Computed values

Calculations on W(110) with adsorbed CH3CH(CH3)O with rev-vdW-DF2 yield a minimum bond length from adsorbed-species oxygen to surface tungsten of 2.13 Å, a r(C–C) within the adsorbate of 1.51 Å and an internal C-O bond length of the adsorbate of 1.49 Å.